Formula & Space group & Theory & Remark & Result \\
\hline
CaWSe4 & I41/a & optB88-vdW & - & hole conductivity effective mass (directional harmonic mean) 1.033 m0 \\
ordered Mg$_{0.4}$Cd$_{0.4}$Zn$_{0.2}$Te & R3m & HLE17 & - & hole conductivity effective mass (directional harmonic mean) 0.388 m0 \\
Cd3Mg3S5Te & P3m1 & r2SCAN+D4 & - & hole conductivity effective mass (directional harmonic mean) 0.347 m0 \\
NaAgCdSiTe$_{4}$ & I$\bar{4}$ & DFT-LDA & - & hole conductivity effective mass (directional harmonic mean) 0.467 m0 \\
ordered Ga$_{0.2}$Al$_{0.8}$N & Imm2 & SCAN & doubtful & hole conductivity effective mass (directional harmonic mean) 0.892 m0 \\
Na$_{2}$AgP & Cmcm & GGA-PBEsol & - & hole conductivity effective mass (directional harmonic mean) 0.472 m0; G$_{VRH}$ 18.00 GPa; isotropic Young's modulus in the Voigt–Reuss–Hill (VRH) scheme 46.00 GPa; ν$_{VRH}$ 0.278; longitudinal wave velocity of the polycrystalline aggregate 4.020 km/s \\
Cs$_{2}$CdSnBr$_{6}$ & Fm$\bar{3}$m & r2SCAN meta-GGA & - & hole conductivity effective mass (directional harmonic mean) 0.523 m0 \\
Ca$_{2}$NbN$_{3}$ & C2/c & DFT-LDA & - & hole conductivity effective mass (directional harmonic mean) 0.557 m0 \\
Y$_{2}$BiSbSe$_{6}$ & Pm & GGA-PBEsol & - & hole conductivity effective mass (directional harmonic mean) 0.667 m0; G$_{VRH}$ 24.28 GPa; isotropic Young's modulus in the Voigt–Reuss–Hill (VRH) scheme 63.40 GPa; ν$_{VRH}$ 0.306; longitudinal wave velocity of the polycrystalline aggregate 3.708 km/s \\
BeCN$_{2}$ & I$\bar{4}$m2 & r2SCAN+D3(BJ) & doubtful & hole conductivity effective mass (directional harmonic mean) 0.758 m0 \\
CdGa2SiO6 & P-3m1 & DFT-LDA & - & hole conductivity effective mass (directional harmonic mean) 1.196 m0 \\
AgGa$_{3}$As$_{2}$Se$_{2}$ & P$\bar{4}$m2 & r2SCAN meta-GGA & - & hole conductivity effective mass (directional harmonic mean) 0.147 m0 \\
Na$_{2}$SiTeO$_{6}$ & R3 & r2SCAN meta-GGA & doubtful & hole conductivity effective mass (directional harmonic mean) 5.542 m0 \\
In$_{5}$AlP$_{6}$ & P$\bar{4}$m2 & revTPSS & - & hole conductivity effective mass (directional harmonic mean) 0.184 m0 \\
Sc$_{2}$ZnGeO$_{6}$ & R3 & GGA-PBEsol & - & hole conductivity effective mass (directional harmonic mean) 1.510 m0; G$_{VRH}$ 65.40 GPa; isotropic Young's modulus in the Voigt–Reuss–Hill (VRH) scheme 171.7 GPa; C$_{11}$ 293.6 GPa; C$_{12}$ 151.5 GPa \\
Na2TiCl6 & P-3m1 & DFT-LDA & - & hole conductivity effective mass (directional harmonic mean) 1.239 m0 \\
PbSiTeO$_{6}$ & P312 & MGGAC & - & hole conductivity effective mass (directional harmonic mean) 0.650 m0 \\
ordered In$_{0.2}$Al$_{0.8}$N & Imm2 & GGA-PBEsol & doubtful & hole conductivity effective mass (directional harmonic mean) 1.082 m0 \\
In$_{4}$Ga$_{2}$AsP$_{3}$Sb$_{2}$ & P1 & HSE06 hybrid DFT & - & hole conductivity effective mass (directional harmonic mean) 0.117 m0; energy relative to the composition-weighted average of In$_{2}$GaAs$_{2}$Sb and In$_{2}$GaP$_{2}$Sb in their Cm forms -1.803 meV atom⁻¹ \\
Cs$_{3}$RbTlBr$_{5}$ & P1 & HSE12s & doubtful & hole conductivity effective mass (directional harmonic mean) 1.724 m0 \\
RbIrSe$_{2}$ & R$\bar{3}$m & GGA-PBEsol & - & hole conductivity effective mass (directional harmonic mean) 0.731 m0; G$_{VRH}$ 34.80 GPa; isotropic Young's modulus in the Voigt–Reuss–Hill (VRH) scheme 88.07 GPa; C$_{11}$ 146.4 GPa; C$_{12}$ 43.38 GPa \\
SiC$_{3}$N$_{4}$ & Pm & r2SCAN+D3(BJ) & - & hole conductivity effective mass (directional harmonic mean) 0.702 m0; maximum zone-centre vibrational frequency of the computational cell 1265 cm^-1; energy relative to the composition-weighted average of CN and SiN in their Pnnm forms 231.7 meV atom⁻¹ \\
CsZnInF6 & P312 & r2SCAN meta-GGA & doubtful & hole conductivity effective mass (directional harmonic mean) 6.107 m0 \\
BaSrZnSeO$_{6}$ & F$\bar{4}$3m & mBJ & - & hole conductivity effective mass (directional harmonic mean) 1.533 m0 \\
AgAlSnS$_{4}$ & I$\bar{4}$ & r2SCAN+rVV10 & - & hole conductivity effective mass (directional harmonic mean) 1.789 m0 \\
AgBTeSe & I212121 & r2SCAN+rVV10 & doubtful & hole conductivity effective mass (directional harmonic mean) 0.281 m0 \\
ScIn$_{2}$AuO$_{6}$ & P$\bar{1}$ & r2SCAN meta-GGA & - & hole conductivity effective mass (directional harmonic mean) 1.810 m0; maximum zone-centre vibrational frequency of the computational cell 658.1 cm^-1; energy relative to the composition-weighted average of Sc$_{3}$AuO$_{6}$ and In$_{3}$AuO$_{6}$ in their P$\bar{1}$ forms 25.21 meV atom⁻¹ \\
BaMg$_{3}$O$_{4}$ & Cmmm & r2SCAN meta-GGA & doubtful & hole conductivity effective mass (directional harmonic mean) 1.056 m0 \\
Ga2Ge2O7 & Fd-3m & r2SCAN meta-GGA & doubtful & hole conductivity effective mass (directional harmonic mean) 1.593 m0 \\
ordered GaP$_{0.6}$Sb$_{0.4}$ & I$\bar{4}$m2 & mTASK & - & hole conductivity effective mass (directional harmonic mean) 0.170 m0 \\
Be4ZnSe5 & R3m & PBEsol+U & - & hole conductivity effective mass (directional harmonic mean) 0.439 m0 \\
LiLaTe2 & R-3m & PBEsol+D3 & - & hole conductivity effective mass (directional harmonic mean) 0.482 m0 \\